Relaxed structures from a DFT study of C on Ga's site at the As core of the Frank partial of vacancy type in GaAs (F-43m)

They can include metastable forms and reference structures, such as a clean host or a free molecule. Learned potentials proposed many of the starting structures, and made any amorphous part.

The defect in the dipole's cell (As308CGa307, charge +1), relaxed in r2SCAN:
616
Lattice="21.3215 -21.2769 -1.8854 20.0624 21.2769 1.9412 0 0 16.0337" pbc="T T T"
Ga 26.287 -11.022 0.033
As 26.289 -8.567 0.038
Ga 28.538 -7.602 0.012
As 33.07 -7.437 0.035
Ga 7.869 -6.768 0.024
As 28.509 -5.195 0.027
Ga 24.008 -4.54 0.047
As 7.89 -4.304 -0.013
Ga 30.555 -3.875 0.039
Ga 10.238 -3.733 0.011
As 35.282 -3.73 0.048
Ga 3.334 -2.98 0.014
Ga 37.64 -2.849 0.05
As 24.098 -2.106 0.046
Ga 29.541 -1.694 0.035
Ga 26.363 -1.223 0.023
As 3.434 -0.49 0.016
As 37.716 -0.353 0.041
As 19.113 -18.341 0.087
Ga 21.5 -17.577 0.088
As 21.59 -15.115 0.07
Ga 23.948 -14.336 0.055
Ga 16.951 -14.106 0.075
As 23.973 -11.871 0.051
As 17.005 -11.64 0.071
Ga 19.351 -10.952 0.067
Ga 12.433 -10.423 0.072
As 19.381 -8.502 0.069
As 12.448 -7.963 0.084
Ga 21.703 -7.755 0.058
Ga 14.82 -7.411 0.066
Ga 35.276 -6.255 0.051
As 21.707 -5.309 0.062
As 14.852 -4.976 0.074
Ga 17.201 -4.337 0.079
As 17.242 -1.918 0.108
Ga 19.561 -1.174 0.076
Ga 14.953 2.111 0.211
Ga 12.962 -0.574 0.253
As 12.551 1.721 0.847
As 7.306 -0.748 1.593
Ga 9.461 7.626 1.805
Ga 4.843 0.337 1.876
Ga 7.447 3.713 1.911
As 14.098 7.668 1.927
As 9.528 10.075 1.885
As 16.308 11.029 1.95
Ga 11.688 11.355 1.917
As 21.031 17.554 1.948
Ga 27.454 -14.248 2.045
Ga 29.685 -10.595 2.028
As 29.758 -8.136 2.04
Ga 25.15 -7.757 2.046
Ga 31.894 -6.77 2.045
As 25.148 -5.307 2.049
Ga 27.408 -4.378 2.032
As 31.889 -4.262 2.044
As 4.495 -3.856 2.01
Ga 6.893 -3.27 1.957
Ga 34.058 -2.93 2.047
As 27.724 -1.947 2.034
As 34.072 -0.304 2.038
Ga 38.947 0.458 2.048
Ga 31.878 0.991 2.028
As 22.984 1.179 2.05
Ga 25.294 1.951 2.034
As 5.034 2.835 1.977
As 32.161 3.473 2.018
Ga 34.546 4.027 2.021
As 25.299 4.357 2.023
Ga 27.647 4.915 2.018
Ga 20.823 5.298 2.029
As 7.349 6.264 1.954
As 34.656 6.514 2.009
As 27.726 7.35 2.001
As 20.841 7.737 1.994
Ga 30.107 7.844 2.002
Ga 23.157 8.464 1.995
Ga 16.34 8.588 1.967
As 30.127 10.303 1.991
As 23.179 10.908 1.977
Ga 25.522 11.564 1.981
Ga 18.612 11.863 1.963
As 25.548 14.016 1.966
As 18.633 14.318 1.951
Ga 20.97 15.094 1.959
As 22.703 -18.406 2.088
Ga 17.944 -17.491 2.091
As 25.129 -15.148 2.059
As 18.068 -15.013 2.079
Ga 20.429 -14.278 2.076
As 20.483 -11.814 2.07
As 27.47 -11.753 2.052
As 13.55 -11.344 2.069
Ga 22.819 -11.044 2.059
Ga 15.904 -10.727 2.076
As 22.842 -8.585 2.06
As 15.925 -8.275 2.084
As 8.968 -7.602 2.056
Ga 18.273 -7.629 2.075
Ga 11.321 -7.005 2.066
As 18.295 -5.191 2.085
As 11.334 -4.508 2.087
Ga 20.61 -4.455 2.07
Ga 13.75 -4.157 2.086
As 20.684 -2.018 2.074
Ga 22.992 -1.247 2.054
Ga 16.153 -1.079 2.131
As 16.251 1.315 2.098
Ga 18.521 2.095 2.069
As 18.534 4.522 2.052
Ga 13.973 5.277 2.146
As 13.783 -1.761 2.195
As 11.552 4.799 2.513
As 12.736 1.517 3.384
As 10.854 6.917 3.662
As 3.573 -0.474 3.923
Ga 12.905 8.297 3.909
As 12.895 10.727 3.926
As 15.15 14.254 3.943
As 17.503 17.598 3.943
Ga 19.868 18.399 3.949
As 19.964 20.875 3.941
Ga 28.51 -7.567 4.036
As 33.076 -7.46 4.045
Ga 7.857 -6.654 4.045
As 28.494 -5.171 4.045
As 7.902 -4.173 4.027
Ga 30.552 -3.872 4.047
As 35.283 -3.734 4.048
Ga 3.363 -2.954 4.009
Ga 29.539 -1.692 4.018
Ga 26.363 -1.227 4.048
Ga 8.377 0.137 3.999
Ga 1.202 0.399 3.957
As 30.539 0.501 4.038
Ga 35.363 0.516 4.035
As 26.395 1.153 4.048
Ga 15.038 2.123 4.03
As 8.565 2.649 3.978
As 35.624 3.047 4.029
Ga 3.778 3.644 3.967
As 28.738 4.112 4.042
As 21.911 4.452 4.042
Ga 31.127 4.469 4.036
Ga 24.22 5.186 4.044
As 31.214 6.928 4.014
Ga 33.579 7.471 4.017
As 24.27 7.616 4.001
As 17.439 7.781 3.991
Ga 26.613 8.259 3.985
Ga 19.735 8.583 4.001
As 26.643 10.695 3.983
As 19.747 11.031 3.974
Ga 29.023 11.213 3.999
Ga 15.135 11.777 3.953
Ga 22.073 11.786 3.98
As 22.116 14.244 3.964
Ga 24.47 14.942 3.972
Ga 17.467 15.13 3.954
As 19.121 -18.344 4.095
Ga 21.509 -17.586 4.096
As 21.588 -15.122 4.081
Ga 23.944 -14.346 4.068
Ga 16.949 -14.111 4.082
As 23.964 -11.878 4.064
As 17.004 -11.645 4.079
Ga 19.35 -10.953 4.076
Ga 26.272 -11.021 4.054
Ga 12.441 -10.409 4.061
As 26.278 -8.564 4.056
As 19.38 -8.502 4.079
As 12.454 -7.953 4.054
Ga 21.703 -7.756 4.067
Ga 14.819 -7.388 4.099
Ga 35.278 -6.261 4.057
As 21.709 -5.31 4.072
As 14.843 -4.95 4.121
Ga 24.009 -4.539 4.056
Ga 17.194 -4.334 4.094
Ga 37.64 -2.849 4.059
As 24.097 -2.106 4.062
As 17.272 -1.914 4.118
Ga 19.579 -1.166 4.081
As 37.714 -0.354 4.05
As 19.555 1.264 4.101
Ga 21.856 2.019 4.055
As 15.168 4.514 4.094
Ga 17.43 5.349 4.055
Ga 10.27 -3.66 4.178
Ga 12.739 -0.751 4.189
Ga 11.029 3.14 4.232
As 10.392 -1.242 4.796
Ga 28.613 1.822 4.8
Ga 9.563 7.334 5.788
As 9.601 9.886 5.834
As 6.96 -0.629 5.936
As 7.354 6.148 5.889
As 13.995 7.529 5.942
Ga 11.688 11.32 5.928
As 21.052 17.561 5.948
Ga 27.505 -14.312 6.042
As 27.492 -11.799 6.035
Ga 29.718 -10.657 5.958
As 29.775 -8.179 6.006
As 8.972 -7.58 6.05
Ga 31.893 -6.774 6.04
As 31.89 -4.26 6.048
As 4.473 -3.851 6.02
Ga 6.835 -3.159 6.019
As 34.135 -0.335 6.048
Ga 4.694 0.341 5.977
Ga 38.982 0.453 6.045
Ga 31.939 0.87 6.039
Ga 25.219 1.912 6.043
As 4.96 2.821 5.984
As 32.16 3.408 6.028
Ga 7.381 3.588 5.99
Ga 34.533 4.018 6.033
As 25.341 4.34 6.03
Ga 27.672 5.053 6.025
Ga 20.806 5.291 6.048
As 34.654 6.506 6.024
As 27.712 7.45 6.011
As 20.857 7.732 6.001
Ga 30.11 7.866 6.014
Ga 16.251 8.518 5.985
Ga 23.169 8.475 6.003
As 30.137 10.32 6.008
As 23.188 10.917 5.986
As 16.285 10.981 5.963
Ga 25.533 11.572 5.992
Ga 18.593 11.843 5.974
As 25.562 14.028 5.981
As 18.631 14.307 5.959
Ga 20.972 15.097 5.965
As 22.704 -18.407 6.106
Ga 17.949 -17.493 6.098
As 25.146 -15.147 6.07
As 18.066 -15.013 6.088
Ga 20.426 -14.281 6.084
As 20.48 -11.816 6.08
As 13.54 -11.323 6.08
Ga 22.814 -11.045 6.069
Ga 15.901 -10.737 6.085
As 22.839 -8.584 6.07
As 15.926 -8.291 6.092
Ga 25.143 -7.747 6.057
Ga 18.27 -7.631 6.086
Ga 11.357 -7.1 6.079
As 25.145 -5.299 6.061
As 18.289 -5.196 6.097
As 11.409 -4.671 6.089
Ga 20.603 -4.46 6.079
Ga 27.403 -4.366 6.051
Ga 13.742 -4.009 6.118
Ga 34.075 -2.948 6.054
As 20.663 -2.026 6.094
As 27.741 -1.941 6.05
Ga 22.973 -1.257 6.07
Ga 16.211 -1.024 6.124
As 22.938 1.17 6.057
As 16.045 1.376 6.143
Ga 18.381 2.112 6.089
As 18.504 4.537 6.079
Ga 13.895 5.079 6.082
As 13.864 -1.563 6.192
As 12.104 3.433 6.383
As 10.382 -1.186 7.329
Ga 28.613 1.825 7.274
As 10.708 6.872 7.847
Ga 8.335 0.226 7.903
Ga 12.833 8.209 7.94
As 12.878 10.67 7.937
As 17.513 17.601 7.948
As 20.028 20.881 7.928
Ga 26.287 -11.026 8.038
As 26.289 -8.57 8.048
Ga 28.535 -7.602 8.022
As 33.073 -7.447 8.049
Ga 7.858 -6.639 8.041
As 28.509 -5.195 8.04
As 7.905 -4.164 8.016
Ga 10.268 -3.615 7.98
Ga 3.354 -2.956 8.025
Ga 29.541 -1.695 8.049
Ga 26.361 -1.221 8.044
As 3.526 -0.473 8.021
Ga 1.185 0.398 8.013
As 30.537 0.5 8.037
As 26.397 1.158 8.037
As 8.583 2.829 8.033
As 35.629 3.044 8.036
Ga 3.777 3.655 7.994
As 28.738 4.119 8.012
As 21.919 4.449 8.045
Ga 31.128 4.471 8.016
Ga 24.224 5.187 8.017
As 31.215 6.929 8.015
Ga 33.575 7.487 8.023
As 24.269 7.617 8.013
As 17.446 7.779 7.986
Ga 26.61 8.264 8.031
Ga 19.74 8.581 7.994
As 26.639 10.698 8.007
As 19.749 11.029 7.979
Ga 29.01 11.237 8.003
Ga 15.114 11.76 7.958
Ga 22.072 11.789 7.986
As 15.147 14.247 7.95
As 22.112 14.244 7.972
Ga 24.458 14.955 7.975
Ga 17.466 15.129 7.959
Ga 19.886 18.405 7.951
As 19.121 -18.344 8.105
Ga 21.509 -17.583 8.107
As 21.592 -15.12 8.087
Ga 23.949 -14.342 8.075
Ga 16.952 -14.106 8.093
As 23.973 -11.876 8.067
As 17.005 -11.641 8.091
Ga 19.35 -10.952 8.085
Ga 12.43 -10.41 8.094
As 19.38 -8.501 8.089
As 12.444 -7.952 8.11
Ga 21.701 -7.755 8.076
Ga 14.811 -7.389 8.087
Ga 35.278 -6.258 8.067
As 21.705 -5.309 8.082
As 14.838 -4.954 8.099
Ga 24.004 -4.537 8.067
Ga 17.186 -4.325 8.101
Ga 30.555 -3.876 8.052
As 35.288 -3.732 8.064
Ga 37.648 -2.849 8.065
As 24.096 -2.104 8.071
As 17.233 -1.906 8.145
Ga 19.551 -1.171 8.108
As 37.736 -0.354 8.058
Ga 35.377 0.514 8.057
As 19.557 1.258 8.063
Ga 21.857 2.016 8.063
As 15.1 4.525 8.13
Ga 17.38 5.349 8.088
Ga 12.691 -0.594 8.153
Ga 14.935 2.122 8.244
Ga 10.734 4.367 8.164
As 12.575 1.741 8.907
Ga 9.475 7.579 9.807
As 14.091 7.66 9.947
As 9.535 10.039 9.892
Ga 11.688 11.342 9.93
Ga 27.459 -14.255 10.04
As 27.472 -11.759 10.048
Ga 29.684 -10.596 10.023
As 29.759 -8.137 10.044
As 8.956 -7.585 10.045
Ga 27.409 -4.378 10.045
As 4.497 -3.842 10.029
Ga 6.876 -3.161 10.016
As 27.726 -1.947 10.05
As 7.162 -0.646 10.03
Ga 4.817 0.324 10.015
Ga 31.881 0.99 10.042
As 4.973 2.821 10.018
As 32.164 3.471 10.034
Ga 7.378 3.606 10.039
Ga 34.549 4.027 10.037
As 25.298 4.357 10.041
Ga 27.645 4.918 10.035
Ga 20.82 5.3 10.046
As 7.364 6.189 9.955
As 34.657 6.514 10.028
As 27.725 7.352 10.018
As 20.843 7.739 10.01
Ga 30.104 7.852 10.018
Ga 23.157 8.475 10.012
Ga 16.337 8.584 9.983
As 30.126 10.31 10.005
As 23.186 10.919 9.994
As 16.309 11.026 9.967
Ga 25.525 11.597 9.998
Ga 18.613 11.865 9.979
As 25.56 14.047 9.982
As 18.639 14.321 9.967
Ga 20.976 15.103 9.973
As 21.049 17.563 9.962
As 22.702 -18.406 10.119
Ga 17.946 -17.492 10.106
As 25.13 -15.147 10.083
As 18.069 -15.014 10.095
Ga 20.431 -14.279 10.092
As 20.484 -11.816 10.086
As 13.549 -11.339 10.087
Ga 22.82 -11.045 10.073
Ga 15.901 -10.721 10.092
As 22.843 -8.586 10.075
As 15.921 -8.268 10.098
Ga 25.151 -7.758 10.057
Ga 18.269 -7.624 10.093
Ga 11.301 -6.967 10.08
Ga 31.895 -6.771 10.054
As 25.15 -5.308 10.063
As 18.287 -5.186 10.103
As 11.306 -4.478 10.089
Ga 20.603 -4.454 10.089
As 31.891 -4.263 10.056
Ga 13.715 -4.105 10.102
Ga 34.061 -2.931 10.06
As 20.674 -2.017 10.102
Ga 22.984 -1.247 10.079
Ga 16.052 -1.071 10.134
As 34.076 -0.305 10.05
Ga 38.978 0.454 10.063
As 22.982 1.179 10.067
As 16.237 1.318 10.121
Ga 25.292 1.951 10.052
Ga 18.509 2.093 10.087
As 18.531 4.522 10.067
As 13.663 -1.71 10.16
Ga 13.979 5.268 10.156
As 11.553 4.755 10.573
As 12.707 1.513 11.433
As 10.847 6.903 11.69
Ga 12.899 8.29 11.929
As 12.893 10.723 11.943
Ga 28.513 -7.569 12.044
Ga 7.847 -6.682 12.044
As 7.881 -4.212 12.026
Ga 3.352 -2.961 12.024
Ga 29.541 -1.693 12.03
As 3.568 -0.478 12.035
Ga 1.202 0.399 12.018
Ga 35.366 0.516 12.045
As 35.625 3.046 12.045
Ga 3.776 3.647 12.022
Ga 31.128 4.47 12.049
As 31.215 6.927 12.025
Ga 33.578 7.475 12.034
As 24.268 7.615 12.015
As 17.436 7.776 12.007
Ga 26.609 8.263 11.999
Ga 19.732 8.581 12.014
As 26.64 10.697 11.993
As 19.746 11.03 11.99
Ga 29.014 11.232 12.001
Ga 15.134 11.776 11.969
Ga 22.071 11.789 11.994
As 22.116 14.247 11.98
As 15.152 14.253 11.959
Ga 24.466 14.959 11.985
Ga 17.469 15.131 11.968
As 17.51 17.601 11.959
Ga 19.878 18.402 11.962
As 20.009 20.878 11.959
As 19.115 -18.343 12.114
Ga 21.502 -17.582 12.118
As 21.589 -15.119 12.099
Ga 23.946 -14.34 12.089
Ga 16.949 -14.111 12.097
As 23.966 -11.874 12.08
As 17.005 -11.645 12.092
Ga 19.352 -10.954 12.091
Ga 26.276 -11.022 12.059
Ga 12.436 -10.399 12.075
As 26.281 -8.565 12.064
As 19.382 -8.503 12.092
As 12.443 -7.937 12.063
Ga 21.705 -7.757 12.081
As 33.075 -7.451 12.059
Ga 14.81 -7.378 12.108
Ga 35.278 -6.257 12.072
As 21.71 -5.312 12.086
As 28.497 -5.173 12.057
As 14.827 -4.938 12.122
Ga 24.011 -4.543 12.071
Ga 17.18 -4.328 12.109
Ga 30.555 -3.873 12.059
As 35.284 -3.732 12.063
Ga 37.641 -2.849 12.072
As 24.101 -2.11 12.078
As 17.211 -1.908 12.12
Ga 19.536 -1.168 12.096
Ga 26.366 -1.229 12.066
As 37.717 -0.353 12.057
As 30.539 0.501 12.052
As 26.396 1.151 12.064
As 19.55 1.26 12.115
Ga 21.853 2.015 12.071
Ga 15.017 2.114 12.052
As 8.534 2.638 12.099
As 28.739 4.112 12.057
As 21.906 4.448 12.058
As 15.158 4.506 12.114
Ga 24.215 5.185 12.06
Ga 17.422 5.343 12.067
Ga 10.228 -3.641 12.187
Ga 12.617 -0.754 12.22
Ga 8.24 0.136 12.187
Ga 11.009 3.118 12.314
Ga 28.614 1.822 12.814
As 10.233 -1.228 12.888
Ga 9.545 7.381 13.802
As 9.594 9.919 13.843
As 7.34 6.211 13.901
Ga 11.687 11.332 13.941
Ga 29.715 -10.639 13.976
As 29.772 -8.165 14.023
As 8.975 -7.617 14.043
As 4.429 -3.894 14.041
Ga 6.801 -3.322 14.04
As 5.01 2.836 14.028
As 32.159 3.408 14.043
Ga 34.532 4.017 14.047
As 25.34 4.338 14.045
Ga 27.671 5.052 14.039
As 34.654 6.505 14.039
As 27.712 7.449 14.023
As 13.999 7.538 13.963
As 20.85 7.725 14.015
Ga 30.11 7.864 14.022
Ga 16.252 8.52 14
Ga 23.162 8.467 14.017
As 30.136 10.317 14.005
As 23.181 10.908 14
As 16.285 10.983 13.98
Ga 25.525 11.56 14.003
Ga 18.592 11.843 13.989
As 25.55 14.013 13.99
As 18.628 14.306 13.976
Ga 20.968 15.094 13.979
As 21.044 17.558 13.969
As 22.7 -18.4 14.125
Ga 17.941 -17.49 14.115
As 25.148 -15.142 14.089
As 18.065 -15.011 14.104
Ga 20.425 -14.278 14.1
Ga 27.499 -14.27 14.061
As 20.481 -11.814 14.095
As 27.486 -11.77 14.054
As 13.54 -11.324 14.089
Ga 22.816 -11.042 14.085
Ga 15.902 -10.738 14.096
As 22.842 -8.583 14.086
As 15.926 -8.292 14.096
Ga 25.149 -7.753 14.072
Ga 18.271 -7.634 14.098
Ga 11.35 -7.103 14.097
Ga 31.892 -6.767 14.056
As 25.15 -5.304 14.076
As 18.289 -5.198 14.103
As 11.388 -4.654 14.102
Ga 20.604 -4.463 14.091
Ga 27.408 -4.37 14.067
As 31.889 -4.255 14.065
Ga 13.736 -4.048 14.14
Ga 34.074 -2.946 14.069
As 20.657 -2.029 14.094
As 27.746 -1.944 14.066
Ga 22.97 -1.259 14.079
Ga 16.161 -1.039 14.147
As 34.134 -0.334 14.06
Ga 4.675 0.363 14.115
Ga 38.957 0.455 14.063
Ga 31.938 0.869 14.053
As 22.939 1.167 14.071
Ga 25.22 1.91 14.058
Ga 18.382 2.102 14.103
Ga 7.451 3.685 14.123
As 18.493 4.528 14.095
Ga 13.887 5.091 14.096
Ga 20.797 5.284 14.063
As 13.773 -1.593 14.209
As 6.947 -0.758 14.221
As 16.041 1.362 14.153
As 12.068 3.514 14.45
Ga 28.615 1.824 15.288
As 9.945 -1.155 15.452
C 8.106 -0.749 15.792
As 10.7 6.975 15.867
Ga 1.117 0.413 16.038
Ga 3.787 3.652 16.013
As 28.737 4.119 16.027
Ga 31.128 4.471 16.032
Ga 24.223 5.183 16.032
As 31.214 6.929 16.028
Ga 33.575 7.485 16.036
As 24.267 7.613 16.027
As 17.439 7.768 16.003
Ga 12.845 8.241 15.956
Ga 26.609 8.254 16.044
Ga 19.734 8.57 16.009
As 12.878 10.693 15.954
As 26.638 10.688 16.019
As 19.74 11.019 15.996
Ga 29.016 11.205 16.008
Ga 15.116 11.769 15.974
Ga 22.064 11.771 16.001
As 22.095 14.226 15.99
As 15.145 14.252 15.967
Ga 24.444 14.911 15.99
Ga 17.464 15.13 15.975
As 17.504 17.6 15.966
Ga 19.874 18.402 15.969
As 19.991 20.879 15.953
As 30.538 0.5 16.052
Ga 35.364 0.514 16.074
As 26.398 1.156 16.052
As 19.562 1.255 16.077
Ga 21.861 2.013 16.077
As 8.721 2.923 16.061
As 35.623 3.044 16.052
As 21.917 4.446 16.06
Ga 10.601 4.525 16.139
Ga 17.372 5.335 16.108
As 15.083 4.518 16.152
